Relaxed structures from a DFT study of interstitial H in amorphous Ga-Sn oxide (Ga:Sn = 1:1)

They can include metastable forms and reference structures, such as a clean host or a free molecule. Learned potentials proposed many of the starting structures, and made any amorphous part.

A periodic cell (Ga28HO98Sn28, charge +1), relaxed in r2SCAN:
155
Lattice="12.3868 0 0 0 12.3868 0 0 0 12.3868" pbc="T T T"
O 4.259 0.962 0.126
O 4.425 9.24 0.064
Ga 0.01 1.268 0.171
Ga 4.448 2.865 0.152
Ga 1.382 11.175 0.294
Ga 1.675 7.922 0.406
O 5.727 7.012 0.491
O 9.343 11.633 0.468
O 8.048 8.895 0.588
Ga 7.588 12.285 0.584
O 8.619 3.305 0.745
O 9.98 6.858 0.69
O 6.269 11.004 0.692
Sn 1.39 4.614 0.766
O 0.184 3.083 0.901
O 6 3.852 0.868
O 1.473 0.561 0.975
O 0.59 6.464 0.993
O 10.836 1.289 1.29
Sn 10.568 3.311 1.298
Sn 6.103 8.966 1.291
O 1.333 9.676 1.355
O 3.436 11.275 1.454
Ga 5.864 5.594 1.614
Ga 3.179 0.813 1.687
Ga 9.474 8.726 1.754
O 11.331 8.808 1.825
O 2.847 7.732 1.929
O 3.75 2.638 1.962
Sn 11.402 6.744 2.223
O 8.014 0.405 2.382
Ga 7.751 3.361 2.37
Ga 3.069 9.644 2.37
Sn 10.044 12.154 2.417
O 11.007 4.804 2.6
O 7.399 5.181 2.628
O 1.805 4.742 2.799
O 6.752 7.774 2.901
O 4.886 9.445 2.863
O 9.22 10.27 2.866
O 12.006 11.564 2.934
O 4.55 5.397 2.951
O 9.439 2.836 3.088
Ga 0.115 9.628 3.065
O 6.352 2.401 3.186
O 9.666 7.383 3.18
O 2.62 0.442 3.38
Sn 2.282 6.609 3.51
O 0.224 2.241 3.637
Sn 4.662 3.511 3.557
O 0.393 7.381 3.608
Ga 0.763 0.484 3.701
O 1.831 9.787 3.815
Sn 8.068 6.564 3.994
Sn 6.915 0.582 4.057
Ga 5.331 8.067 4.17
Ga 10.375 3.857 4.338
O 9.823 12.253 4.504
Sn 1.238 3.644 4.596
O 3.521 7.79 4.554
H 10.952 8.407 4.584
O 11.192 9.337 4.742
O 5.095 0.201 4.828
O 3.216 2.833 4.765
O 8.804 4.833 4.92
Sn 9.195 10.264 4.907
Ga 3.287 0.907 5.034
O 7.345 11.262 5.056
O 11.837 4.535 5.239
O 7.845 1.773 5.343
O 1.894 5.506 5.319
O 6.532 6.657 5.266
O 5.768 3.857 5.402
O 8.608 8.386 5.395
O 1.383 0.449 5.47
Ga 2.485 9.184 5.456
O 5.788 9.142 5.587
Ga 7.596 3.611 5.662
O 10.492 2.495 5.812
Ga 5.379 10.91 5.816
Ga 9.472 1.015 5.914
O 3.454 10.696 5.918
O 0.846 10.23 6.237
O 1.102 3.023 6.585
O 4.334 6.275 6.67
Sn 7.091 7.98 6.716
O 10.259 10.8 6.695
Ga 11.665 3.43 6.929
Ga 4.962 4.653 6.883
O 2.105 7.993 6.881
O 3.371 0.859 6.995
Sn 0.936 6.218 6.981
O 11.613 7.403 7.042
Sn 1.87 11.714 7.026
Sn 11.756 9.415 7.171
O 8.25 3.378 7.353
O 8.808 0.424 7.617
O 8.316 6.508 7.693
O 7.738 9.649 7.746
O 5.632 11.203 7.66
O 3.787 3.608 7.866
O 12.044 4.981 7.96
Sn 2.229 2.316 8.093
O 5.629 8.181 8.128
Sn 3.727 7.34 8.165
O 0.87 0.668 8.303
Ga 7.784 1.795 8.316
O 5.98 1.493 8.432
O 6.076 4.443 8.396
Sn 9.206 10.89 8.442
Sn 10.124 7.01 8.548
O 11.202 2.595 8.583
O 10.287 9.066 8.568
O 2.86 11.101 8.628
Sn 4.464 0.058 8.696
O 2.035 6.251 8.679
Sn 7.967 4.721 8.911
O 0.38 9.677 9.005
Ga 5.017 2.953 9.154
Sn 6.225 9.866 9.155
Ga 11.741 0.956 9.326
O 9.916 5.1 9.343
O 3.552 1.61 9.535
O 1.555 3.562 9.486
O 3.569 8.693 9.694
O 10.525 11.959 9.664
O 8.159 2.796 9.808
O 4.375 6.089 9.84
Ga 2.104 9.88 9.918
Sn 11.918 3.907 10.033
O 8.063 10.582 10.111
O 11.378 6.985 10.15
O 8.804 7.409 10.243
O 5.252 11.348 10.227
Sn 2.541 5.227 10.361
Ga 11.823 8.741 10.425
O 6.382 8.636 10.736
O 12.052 1.932 10.865
O 5.367 3.244 10.908
O 7.788 5.07 10.999
Ga 8.38 8.962 11.117
O 0.708 5.09 11.22
Sn 4.619 7.601 11.227
O 1.055 8.871 11.291
O 10.337 9.482 11.308
O 2.579 11.103 11.272
Sn 9.67 5.961 11.361
Ga 10.49 11.29 11.459
Sn 7.288 3.149 11.614
O 10.649 4.233 11.736
O 2.824 6.778 11.788
O 7.085 1.213 11.917
O 12.151 11.794 11.954
O 3.017 4.061 12.097
Sn 4.465 11.332 12.095

A periodic cell (Ga28HO98Sn28, charge +1), relaxed in HSE06:
155
Lattice="12.3868 0 0 0 12.3868 0 0 0 12.3868" pbc="T T T"
O 4.261 0.943 0.121
O 4.442 9.238 0.056
Ga 0.012 1.27 0.18
Ga 4.462 2.852 0.153
Ga 1.384 11.177 0.298
Ga 1.669 7.912 0.411
O 5.722 7.015 0.484
O 9.35 11.653 0.478
O 8.039 8.902 0.597
Ga 7.586 12.281 0.599
O 8.637 3.321 0.731
O 9.99 6.826 0.652
O 6.263 11 0.694
Sn 1.4 4.615 0.783
O 0.181 3.099 0.896
O 6.026 3.841 0.851
O 1.481 0.565 0.968
O 0.589 6.45 0.998
O 10.842 1.306 1.302
Sn 10.571 3.323 1.287
Sn 6.091 8.96 1.292
O 1.314 9.684 1.362
O 3.426 11.262 1.446
Ga 5.875 5.583 1.591
Ga 3.184 0.802 1.683
Ga 9.454 8.755 1.776
O 11.307 8.805 1.817
O 2.81 7.731 1.945
O 3.788 2.613 1.961
Sn 11.371 6.745 2.186
O 8.011 0.396 2.398
Ga 7.759 3.374 2.353
Ga 3.044 9.64 2.377
Sn 10.045 12.171 2.425
O 11.005 4.81 2.581
O 7.415 5.193 2.601
O 1.819 4.759 2.815
O 4.862 9.425 2.847
O 4.59 5.363 2.927
O 6.734 7.781 2.896
O 9.23 10.296 2.876
O 12 11.583 2.936
O 9.444 2.853 3.076
O 9.631 7.378 3.146
Ga 0.088 9.636 3.06
O 6.373 2.415 3.198
O 2.627 0.439 3.377
Sn 2.213 6.636 3.524
O 0.261 2.25 3.648
Sn 4.676 3.506 3.551
O 0.336 7.368 3.59
Ga 0.772 0.491 3.702
O 1.805 9.751 3.824
Sn 8.047 6.567 3.974
Sn 6.921 0.587 4.066
Ga 5.312 8.066 4.164
Ga 10.368 3.863 4.338
O 9.833 12.261 4.511
Sn 1.246 3.657 4.61
O 3.499 7.775 4.552
H 10.958 8.426 4.57
O 3.223 2.838 4.747
O 11.187 9.355 4.716
O 5.101 0.198 4.821
O 8.788 4.839 4.901
Sn 9.204 10.278 4.91
Ga 3.288 0.913 5.031
O 7.361 11.278 5.057
O 11.834 4.511 5.236
O 7.847 1.774 5.343
O 1.842 5.534 5.334
O 6.534 6.686 5.254
O 5.771 3.868 5.399
O 8.6 8.415 5.38
O 1.397 0.43 5.464
Ga 2.477 9.176 5.47
O 5.787 9.157 5.562
Ga 7.593 3.613 5.651
O 10.482 2.505 5.829
Ga 5.37 10.916 5.817
Ga 9.471 1.022 5.915
O 3.444 10.688 5.92
O 0.842 10.219 6.279
O 1.117 3.009 6.583
O 4.329 6.258 6.695
Sn 7.09 8.009 6.696
O 10.262 10.782 6.706
Ga 11.682 3.427 6.929
Ga 4.966 4.641 6.89
O 2.115 7.985 6.9
O 3.371 0.849 6.994
Sn 0.939 6.233 7.024
Sn 1.877 11.714 7.023
O 11.614 7.414 7.085
Sn 11.757 9.418 7.214
O 8.225 3.38 7.348
O 8.813 0.425 7.618
O 8.285 6.548 7.693
O 7.734 9.666 7.743
O 5.614 11.195 7.662
O 3.808 3.57 7.854
O 12.088 4.959 7.974
Sn 2.24 2.311 8.094
O 5.618 8.21 8.1
Sn 3.739 7.334 8.175
O 0.88 0.671 8.293
Ga 7.776 1.794 8.308
O 5.981 1.469 8.444
O 6.075 4.435 8.407
Sn 9.202 10.897 8.442
O 11.238 2.6 8.598
Sn 10.077 7.044 8.557
O 10.272 9.08 8.579
O 2.846 11.103 8.631
Sn 4.455 0.043 8.699
O 2.057 6.246 8.697
Sn 7.961 4.72 8.901
O 0.368 9.663 9.032
Sn 6.229 9.866 9.148
Ga 5.026 2.931 9.155
Ga 11.757 0.95 9.33
O 9.89 5.13 9.29
O 3.555 1.592 9.524
O 1.601 3.564 9.495
O 3.56 8.678 9.695
O 10.526 11.964 9.665
O 8.146 2.795 9.796
O 4.379 6.096 9.856
Ga 2.101 9.866 9.922
Sn 11.974 3.886 10.038
O 11.35 6.986 10.145
O 8.061 10.573 10.1
O 5.239 11.329 10.223
O 8.799 7.41 10.257
Sn 2.558 5.239 10.385
Ga 11.814 8.728 10.451
O 6.377 8.63 10.714
O 12.098 1.922 10.864
O 5.374 3.223 10.909
O 7.809 5.054 10.983
Ga 8.375 8.961 11.124
O 0.732 5.078 11.228
Sn 4.624 7.609 11.225
Sn 9.686 5.942 11.327
O 1.049 8.855 11.302
O 10.331 9.493 11.308
O 2.58 11.079 11.28
Ga 10.49 11.296 11.466
Sn 7.3 3.146 11.605
O 10.665 4.216 11.684
O 2.837 6.788 11.793
O 7.109 1.225 11.945
O 12.147 11.798 11.968
O 3.027 4.073 12.122
Sn 4.463 11.32 12.096

A periodic cell (Ga28HO98Sn28, charge -1), relaxed in r2SCAN:
155
Lattice="12.3868 0 0 0 12.3868 0 0 0 12.3868" pbc="T T T"
O 4.277 0.969 0.128
Ga 12.378 1.21 0.117
O 4.46 9.253 0.088
Ga 4.48 2.874 0.17
Ga 1.449 11.203 0.287
O 5.655 6.978 0.528
O 9.326 11.631 0.466
Ga 7.594 12.305 0.545
O 10.132 6.904 0.635
Ga 1.624 7.806 0.566
O 8.026 8.801 0.576
O 8.622 3.275 0.742
O 6.302 10.994 0.664
O 1.517 0.583 0.905
O 0.19 3.009 0.899
O 6.023 3.849 0.867
Sn 1.413 4.514 0.869
O 1.541 9.599 1.132
O 0.609 6.326 1.153
O 10.834 1.26 1.25
Sn 10.569 3.277 1.277
Sn 6.11 8.936 1.32
O 3.475 11.299 1.472
Ga 9.579 8.645 1.603
Ga 3.191 0.807 1.718
Ga 5.859 5.573 1.672
O 11.45 8.765 1.927
O 3.753 2.62 1.968
O 2.841 7.624 2.015
O 8.011 0.407 2.336
Ga 7.757 3.35 2.368
Sn 11.421 6.702 2.365
Ga 3.056 9.603 2.351
Sn 10.041 12.136 2.385
O 10.996 4.748 2.601
O 7.442 5.169 2.605
O 9.241 10.203 2.716
O 1.829 4.679 2.887
O 6.698 7.694 2.919
O 4.87 9.41 2.871
O 12.007 11.564 2.884
O 4.585 5.33 3.016
O 9.443 2.767 3.064
O 9.612 7.337 3.077
O 6.361 2.401 3.183
O 2.56 0.468 3.408
Ga 12.339 9.609 3.354
Sn 4.626 3.437 3.64
Sn 2.261 6.558 3.629
Ga 0.702 0.489 3.72
O 0.182 2.236 3.679
O 0.377 7.296 3.77
O 1.767 9.743 3.774
Sn 6.945 0.584 4.017
Sn 8.084 6.522 4.017
Ga 5.306 7.992 4.19
Ga 10.419 3.729 4.328
O 9.755 12.202 4.422
O 3.505 7.802 4.587
Sn 1.286 3.586 4.67
Sn 9.118 10.119 4.723
O 5.161 0.222 4.808
O 3.189 2.88 4.834
O 11.153 9.541 4.806
O 7.28 11.141 4.836
O 8.846 4.756 4.885
Ga 3.243 0.25 5.11
O 11.84 4.458 5.236
O 6.542 6.535 5.298
O 8.557 8.254 5.305
O 7.888 1.69 5.362
O 5.832 3.764 5.429
O 1.863 5.497 5.414
O 1.284 0.208 5.471
Ga 2.499 9.257 5.488
O 5.815 9.033 5.611
O 3.608 10.757 5.564
Ga 7.661 3.537 5.651
Ga 5.511 10.84 5.693
O 10.513 2.395 5.82
Ga 9.524 0.879 5.922
O 1.007 10.043 6.422
O 1.077 2.896 6.612
O 9.713 10.66 6.554
O 4.35 6.195 6.669
Sn 7.113 7.889 6.73
Sn 11.512 9.659 6.838
Ga 11.667 3.424 6.93
Ga 5.059 4.614 6.875
O 2.265 7.968 6.906
O 3.285 0.818 6.958
Sn 0.923 6.335 7.026
O 11.639 7.539 7.064
O 8.312 3.373 7.349
Sn 1.315 11.837 7.289
O 8.836 0.416 7.648
O 5.653 11.124 7.575
O 8.408 6.503 7.677
O 11.736 11.661 7.708
O 3.868 3.628 7.897
O 12.096 4.988 7.931
O 7.745 9.482 7.863
Sn 2.325 2.371 8.095
O 5.646 8.066 8.139
Sn 3.763 7.267 8.17
Ga 7.837 1.8 8.314
O 6.035 1.472 8.369
O 6.147 4.453 8.42
O 2.829 11.086 8.412
Sn 4.453 0.034 8.514
Sn 10.197 7.12 8.542
Sn 9.186 10.885 8.492
O 11.185 2.574 8.564
O 10.437 9.207 8.57
O 1.063 0.888 8.674
O 2.025 6.292 8.736
Sn 8.05 4.734 8.896
Sn 6.176 9.798 9.138
Ga 11.637 0.818 9.182
Ga 5.092 2.912 9.16
O 9.979 5.137 9.329
O 3.666 1.581 9.495
O 1.616 3.589 9.523
O 0.601 9.569 9.599
O 3.697 8.725 9.67
O 8.179 2.811 9.808
Ga 2.327 9.982 9.796
O 10.265 12.072 9.843
O 4.348 6.068 9.923
Sn 11.953 3.791 10.066
O 7.986 10.558 10.132
O 5.171 11.31 10.136
O 11.405 6.976 10.166
O 8.852 7.435 10.211
Sn 2.491 5.262 10.413
O 6.37 8.581 10.737
Ga 11.862 8.667 10.691
O 11.967 1.84 10.827
O 5.383 3.265 10.913
O 7.85 5.092 10.997
Ga 8.323 8.945 11.105
O 0.694 5.022 11.308
Sn 9.755 5.972 11.321
Sn 4.605 7.614 11.257
O 2.637 11.065 11.257
O 10.289 9.451 11.409
Ga 10.479 11.268 11.487
Sn 7.306 3.18 11.606
O 10.644 4.194 11.733
O 2.687 6.984 11.675
O 7.07 1.232 11.889
H 0.318 8.3 11.99
O 12.161 11.707 12.004
Sn 4.513 11.351 12.083
O 3.079 4.169 12.178

A periodic cell (Ga28HO98Sn28, charge -1), relaxed in HSE06:
155
Lattice="12.3868 0 0 0 12.3868 0 0 0 12.3868" pbc="T T T"
O 4.283 0.954 0.133
Ga 12.383 1.209 0.142
O 4.478 9.255 0.072
Ga 4.495 2.862 0.177
Ga 1.455 11.203 0.283
O 5.66 6.986 0.512
O 9.338 11.649 0.481
O 10.117 6.892 0.607
Ga 1.629 7.793 0.562
O 8.015 8.825 0.578
Ga 7.596 12.301 0.566
O 8.641 3.297 0.732
O 6.295 10.996 0.665
O 1.524 0.579 0.913
O 0.189 3.025 0.898
O 6.047 3.844 0.852
Sn 1.422 4.517 0.879
O 0.605 6.315 1.143
O 1.544 9.591 1.111
O 10.841 1.275 1.273
Sn 10.574 3.287 1.27
Sn 6.099 8.933 1.315
O 3.469 11.289 1.467
Ga 5.878 5.571 1.645
Ga 9.551 8.66 1.621
Ga 3.198 0.796 1.725
O 11.418 8.772 1.916
O 3.787 2.599 1.974
O 2.812 7.617 2.03
Sn 11.39 6.704 2.309
Ga 3.037 9.595 2.35
O 8.011 0.396 2.356
Ga 7.766 3.368 2.357
Sn 10.048 12.142 2.398
O 10.997 4.758 2.58
O 7.458 5.186 2.585
O 9.248 10.218 2.736
O 4.849 9.387 2.849
O 1.831 4.708 2.893
O 6.687 7.703 2.905
O 11.999 11.57 2.907
O 4.624 5.314 2.981
O 9.448 2.792 3.057
O 9.591 7.329 3.051
O 6.379 2.419 3.195
O 2.571 0.474 3.423
Ga 12.318 9.58 3.361
Sn 4.64 3.452 3.63
Sn 2.196 6.588 3.639
Ga 0.712 0.489 3.734
O 0.221 2.239 3.699
O 0.325 7.317 3.722
O 1.751 9.717 3.776
Sn 6.947 0.595 4.024
Sn 8.067 6.536 4.002
Ga 5.291 7.985 4.179
Ga 10.408 3.746 4.335
O 9.758 12.215 4.429
O 3.488 7.786 4.585
Sn 1.292 3.608 4.676
Sn 9.115 10.137 4.735
O 5.165 0.2 4.789
O 3.198 2.96 4.825
O 11.141 9.54 4.819
O 7.294 11.163 4.848
O 8.83 4.771 4.874
Ga 3.245 0.203 5.117
O 11.837 4.443 5.237
O 6.537 6.564 5.28
O 8.541 8.275 5.284
O 7.883 1.697 5.362
O 5.837 3.783 5.426
O 1.799 5.542 5.418
O 1.292 0.168 5.477
Ga 2.495 9.244 5.497
Ga 7.657 3.547 5.646
O 5.82 9.042 5.58
O 3.612 10.735 5.564
Ga 5.522 10.841 5.692
O 10.502 2.409 5.837
Ga 9.517 0.893 5.922
O 1.003 10.018 6.438
O 1.094 2.896 6.608
O 9.722 10.668 6.557
O 4.35 6.179 6.698
Sn 7.105 7.912 6.712
Sn 11.506 9.651 6.84
Ga 11.684 3.419 6.936
Ga 5.053 4.597 6.882
O 2.27 7.955 6.923
O 3.293 0.805 6.952
Sn 0.92 6.341 7.071
O 11.634 7.53 7.096
O 8.289 3.378 7.348
Sn 1.306 11.816 7.292
O 5.636 11.122 7.573
O 8.841 0.422 7.65
O 8.371 6.541 7.68
O 11.75 11.621 7.726
O 7.736 9.506 7.841
O 3.883 3.591 7.892
O 12.135 4.96 7.954
Sn 2.334 2.359 8.086
O 5.627 8.105 8.109
Sn 3.768 7.265 8.177
Ga 7.829 1.802 8.308
O 6.035 1.451 8.381
O 6.142 4.441 8.428
O 2.812 11.089 8.421
Sn 4.444 0.021 8.512
Sn 10.156 7.143 8.547
Sn 9.193 10.891 8.486
O 1.056 0.89 8.642
O 11.217 2.579 8.586
O 10.417 9.208 8.552
O 2.045 6.282 8.753
Sn 8.036 4.737 8.889
Sn 6.187 9.806 9.126
Ga 11.649 0.819 9.201
Ga 5.096 2.888 9.165
O 9.944 5.173 9.28
O 3.664 1.56 9.482
O 1.66 3.581 9.53
O 0.603 9.555 9.649
O 3.68 8.707 9.675
O 8.165 2.814 9.798
Ga 2.327 9.975 9.804
O 10.276 12.068 9.842
O 4.354 6.075 9.933
Sn 12.012 3.767 10.077
O 7.992 10.552 10.11
O 5.162 11.295 10.129
O 11.379 6.976 10.158
O 8.847 7.438 10.223
Sn 2.514 5.261 10.428
O 6.368 8.582 10.71
Ga 11.854 8.649 10.716
O 12.011 1.829 10.838
O 5.391 3.239 10.917
O 7.868 5.078 10.987
Ga 8.321 8.948 11.105
Sn 4.612 7.623 11.248
O 0.724 5.007 11.307
Sn 9.764 5.959 11.291
O 2.646 11.062 11.261
O 10.282 9.462 11.395
Ga 10.483 11.272 11.494
Sn 7.318 3.177 11.6
O 10.667 4.191 11.693
O 2.706 6.978 11.685
O 7.101 1.244 11.919
H 0.279 8.263 12.027
O 12.159 11.713 12.025
Sn 4.514 11.347 12.082
O 3.082 4.163 12.196

A periodic cell (Ga28O98Sn28), relaxed in r2SCAN:
154
Lattice="12.3868 0 0 0 12.3868 0 0 0 12.3868" pbc="T T T"
O 4.434 9.263 0.033
Ga 1.34 11.141 0.033
O 4.268 1.015 0.098
Ga 12.339 1.198 0.14
Ga 4.432 2.928 0.139
O 5.612 6.989 0.521
O 9.261 11.678 0.467
O 10.17 6.94 0.638
Ga 1.722 7.798 0.558
O 8.004 8.771 0.588
O 6.299 10.993 0.614
Ga 7.54 12.35 0.554
O 1.49 0.498 0.812
O 0.164 3.005 0.843
O 8.568 3.289 0.753
Sn 1.364 4.531 0.814
O 5.953 3.912 0.862
O 1.512 9.569 0.949
O 0.609 6.407 1.067
O 10.797 1.278 1.261
Sn 10.533 3.284 1.296
Sn 6.087 8.946 1.269
O 3.507 11.313 1.432
Ga 3.137 0.807 1.637
Ga 9.577 8.634 1.603
Ga 5.803 5.613 1.714
O 3.681 2.648 1.923
O 11.46 8.774 1.93
O 2.924 7.668 1.972
O 7.969 0.422 2.348
Ga 3.034 9.679 2.258
Ga 7.724 3.362 2.38
Sn 11.459 6.724 2.384
Sn 9.989 12.163 2.379
O 11.014 4.767 2.575
O 7.363 5.162 2.665
O 9.227 10.214 2.697
O 1.79 4.678 2.809
O 4.878 9.508 2.811
O 11.962 11.608 2.855
O 4.476 5.345 3.039
O 6.605 7.641 2.963
O 6.312 2.395 3.134
O 9.424 2.781 3.055
O 9.603 7.322 3.068
O 2.54 0.445 3.335
Ga 12.306 9.719 3.296
O 0.16 2.248 3.606
Sn 4.59 3.415 3.603
Sn 2.37 6.518 3.55
Ga 0.697 0.508 3.66
O 1.742 9.798 3.666
O 0.466 7.229 3.765
Sn 6.918 0.62 4.032
Sn 8.077 6.521 4.042
Ga 5.241 8.183 4.126
Ga 10.43 3.744 4.297
O 9.716 12.22 4.428
O 3.483 7.87 4.534
Sn 1.279 3.571 4.606
O 11.138 9.593 4.749
Sn 9.085 10.152 4.704
O 5.152 0.288 4.845
O 3.159 2.763 4.774
O 7.242 11.16 4.833
O 8.892 4.755 4.864
Ga 3.247 0.384 5.049
O 11.877 4.47 5.161
O 7.881 1.757 5.334
O 1.971 5.458 5.324
O 8.545 8.286 5.27
O 1.279 0.328 5.424
O 5.801 3.751 5.398
Ga 2.486 9.332 5.398
O 6.746 6.356 5.522
O 3.603 10.813 5.494
O 5.831 9.014 5.627
Ga 7.648 3.615 5.653
Ga 5.489 10.85 5.696
O 10.542 2.42 5.796
Ga 9.5 0.945 5.898
O 1.023 10.132 6.347
O 1.091 3.026 6.611
O 4.321 6.22 6.593
O 9.704 10.63 6.557
Ga 5.09 4.668 6.842
Sn 1.011 6.425 6.814
Sn 7.19 7.868 6.755
O 2.302 8.056 6.846
Sn 11.524 9.751 6.751
Ga 11.669 3.479 6.89
O 3.25 0.826 6.959
O 11.756 7.692 6.959
Sn 1.365 11.924 7.224
O 8.33 3.385 7.342
O 8.823 0.426 7.611
O 5.623 11.118 7.57
O 11.92 5.253 7.667
O 8.623 6.428 7.703
O 11.789 11.7 7.686
O 3.869 3.685 7.88
O 7.77 9.474 7.865
Sn 2.318 2.433 8.09
Sn 3.786 7.286 8.111
O 5.707 8.018 8.146
O 6.016 1.496 8.345
Ga 7.822 1.808 8.296
Sn 10.542 6.717 8.334
O 6.175 4.497 8.388
O 2.79 11.08 8.392
Sn 4.441 0.057 8.519
O 11.231 2.635 8.532
Sn 9.183 10.891 8.485
O 2.001 6.303 8.597
O 10.614 9.328 8.62
O 1.069 0.936 8.653
Sn 8.089 4.728 8.908
Ga 11.639 0.834 9.121
Ga 5.095 2.96 9.132
Sn 6.175 9.796 9.122
O 1.485 3.669 9.44
O 3.655 1.631 9.474
O 10.095 4.991 9.452
O 3.739 8.752 9.601
O 8.161 2.808 9.805
Ga 2.38 9.997 9.81
O 10.247 12.103 9.797
O 4.287 6.083 9.873
O 11.492 7.041 10.079
O 7.983 10.55 10.119
O 5.189 11.331 10.11
Sn 11.854 3.719 10.19
O 8.911 7.434 10.225
Sn 2.398 5.309 10.326
Ga 11.502 8.857 10.252
O 0.752 9.544 10.41
O 6.363 8.576 10.727
O 11.891 1.799 10.828
O 5.365 3.311 10.89
O 7.856 5.103 10.971
Ga 8.295 8.909 11.097
Sn 4.595 7.613 11.214
O 2.698 11.197 11.177
O 0.62 5.044 11.279
Sn 9.744 6.014 11.34
O 10.223 9.5 11.43
Ga 10.369 11.332 11.47
Sn 7.269 3.207 11.607
O 2.621 7.047 11.557
O 10.604 4.225 11.829
O 7.024 1.261 11.877
O 12.044 11.744 11.993
O 3.021 4.216 12.1
Sn 4.524 11.401 12.056

A periodic cell (Ga28HO98Sn28, charge +1), relaxed in r2SCAN:
155
Lattice="12.3868 0 0 0 12.3868 0 0 0 12.3868" pbc="T T T"
O 4.237 0.957 0.098
Ga 4.441 2.849 0.149
O 4.415 9.239 0.06
Ga 0.009 1.264 0.15
Ga 1.385 11.17 0.246
Ga 1.646 7.926 0.359
O 9.328 11.643 0.432
O 5.708 7.021 0.504
Ga 7.57 12.295 0.542
O 10.047 6.957 0.582
O 8.057 8.909 0.572
O 8.595 3.376 0.733
O 6.258 11.011 0.665
Sn 1.368 4.612 0.763
O 0.165 3.08 0.883
O 5.965 3.877 0.869
O 1.47 0.554 0.953
O 0.58 6.465 1.005
O 10.813 1.3 1.238
Sn 10.547 3.316 1.249
O 1.419 9.636 1.219
Sn 6.099 8.985 1.281
O 3.441 11.274 1.451
Ga 5.828 5.605 1.624
Ga 3.175 0.784 1.679
Ga 9.505 8.748 1.726
O 3.774 2.599 1.971
O 2.795 7.658 1.951
O 11.409 8.792 1.963
Sn 11.354 6.735 2.161
O 7.994 0.408 2.343
Ga 2.998 9.598 2.327
Ga 7.745 3.385 2.368
Sn 10.011 12.198 2.387
O 10.973 4.804 2.55
O 7.327 5.184 2.668
O 1.824 4.66 2.789
O 4.829 9.434 2.835
O 9.269 10.287 2.824
O 6.742 7.806 2.894
O 11.982 11.616 2.916
O 4.483 5.383 2.987
O 9.433 2.827 3.057
O 9.606 7.349 3.068
O 6.368 2.396 3.176
Ga 12.282 9.749 3.34
O 2.591 0.42 3.373
Sn 2.507 6.451 3.502
O 0.192 2.249 3.631
Sn 4.671 3.462 3.568
Ga 0.744 0.506 3.701
O 0.349 6.936 3.753
O 1.706 9.609 3.77
Sn 6.946 0.572 4.049
Sn 8.059 6.592 4
Ga 5.341 8.113 4.159
Ga 10.377 3.843 4.307
H 0.021 6.274 4.398
O 9.79 12.292 4.46
Sn 1.256 3.603 4.601
O 3.548 7.78 4.562
O 5.114 0.213 4.811
O 3.217 2.786 4.765
O 11.17 9.433 4.841
O 8.812 4.835 4.889
Sn 9.245 10.247 4.874
Ga 3.284 0.844 5.027
O 7.358 11.237 5.014
O 11.851 4.567 5.179
O 7.855 1.778 5.336
O 1.947 5.448 5.339
O 6.513 6.665 5.255
O 5.77 3.852 5.385
O 8.582 8.376 5.353
Ga 2.482 9.174 5.433
O 1.351 0.435 5.468
Ga 7.606 3.617 5.64
O 5.774 9.152 5.596
O 10.495 2.513 5.796
O 3.445 10.723 5.821
Ga 5.379 10.922 5.793
Ga 9.481 1.01 5.917
O 0.912 10.187 6.221
O 1.084 3 6.575
O 4.335 6.257 6.676
Sn 7.093 7.99 6.701
O 10.232 10.916 6.686
Ga 11.66 3.436 6.92
Ga 4.964 4.637 6.873
O 2.16 7.97 6.876
Sn 11.68 9.407 6.941
O 3.356 0.843 6.984
Sn 0.999 6.221 7.023
O 11.659 7.365 6.998
Sn 1.847 11.702 7.029
O 8.243 3.396 7.337
O 8.794 0.455 7.62
O 8.314 6.503 7.647
O 5.622 11.199 7.639
O 7.732 9.661 7.726
O 3.783 3.591 7.846
O 12.081 4.967 7.95
Sn 2.226 2.306 8.087
O 5.653 8.169 8.131
Sn 3.761 7.336 8.172
O 0.873 0.664 8.307
Ga 7.771 1.818 8.308
O 5.971 1.494 8.426
O 6.067 4.437 8.39
O 10.282 9.054 8.429
Sn 9.206 10.901 8.422
Sn 10.138 7.008 8.468
O 11.203 2.598 8.57
O 2.878 11.074 8.588
Sn 4.459 0.051 8.682
O 2.063 6.261 8.715
Sn 7.958 4.743 8.888
O 0.36 9.702 8.898
Ga 5.008 2.947 9.149
Sn 6.229 9.87 9.144
Ga 11.733 0.955 9.313
O 9.916 5.106 9.29
O 3.546 1.6 9.526
O 1.571 3.563 9.484
O 3.585 8.697 9.684
O 10.51 11.976 9.653
O 8.141 2.823 9.798
O 4.397 6.084 9.856
Ga 2.075 9.86 9.864
Sn 11.933 3.908 10.016
O 11.371 6.994 10.082
O 8.063 10.588 10.09
O 8.802 7.434 10.179
O 5.259 11.352 10.214
Ga 11.816 8.769 10.295
Sn 2.562 5.222 10.382
O 6.382 8.647 10.738
O 12.053 1.938 10.848
O 5.345 3.264 10.903
O 7.792 5.107 10.973
Ga 8.381 8.964 11.096
O 0.712 5.096 11.215
Sn 4.619 7.612 11.224
O 1.036 8.824 11.187
O 10.344 9.488 11.244
O 2.573 11.103 11.217
Sn 9.695 5.998 11.287
Ga 10.484 11.292 11.434
Sn 7.271 3.195 11.599
O 10.644 4.257 11.701
O 2.827 6.78 11.792
O 7.069 1.262 11.925
O 12.143 11.794 11.937
O 3.008 4.056 12.117
Sn 4.441 11.323 12.073
